Simulation summary

When KMoO2(AsO4) (space group No. 62) is calculated with r²SCAN, the average on-site harmonic force constant for potassium is 44 N/m, the average on-site harmonic force constant for molybdenum is 752 N/m, the average on-site harmonic force constant for arsenic is 747 N/m and the average on-site harmonic force constant for oxygen is 273 N/m.

We ran r2SCAN+U+rVV10 on Fe(CO3)(O2) (space group P1) (remark: has imaginary modes) and found that its softest phonon mode frequency (negative if unstable) is -38 cm^-1, its phonon cutoff frequency is 1572 cm^-1 and its frequency of the uppermost LO branch as q → 0 is 1551 cm^-1.

When Ca4SbAsO (space group No. 107) is calculated with r²SCAN, the theoretical minimum direct band gap with spin-orbit coupling is 1.56 eV.

When BaMoO3 (space group No. 20) is calculated with r2SCAN+U, the total magnetic moment per atom is 0.00 μB/atom.